First-principles data

intermediate formed during Ga–O scission of the Ga₂O₃ model cluster GaCl₂(H₂O)-OGa(OH)₂(H₂O) by aqueous H₃PO₄, 3 further explicit waters, etchant at 1 mol/L, a path on which the metal first binds the new group; at this point: with the bond whole and a new group other than water on the metal by B3LYP-D4/C-PCM (remark: a structure keeps a stray imaginary mode) -> length of the Ga–O bond to the leaving group 1.885 angstrom
second transition state in the aqueous cleavage of the Ga-O bond of Ga(OH)2(H2O)-OSn(OH)3 (a cluster model of an oxide of In, Ga, Zn or Sn, such as IGZO or ITO) by HF2⁻, 3 further explicit waters, etchant at 1 mol/L, a path on which the metal first binds the new group; at this point: Ga-F forms and H transfer by B3LYP-D4/C-PCM -> length of the Ga–O bond to the leaving group 1.893 angstrom, imaginary frequency magnitude 74 1/cm, incipient Ga–F bond length 2.702 angstrom, angle between the forming bond and the leaving-group bond 79 degrees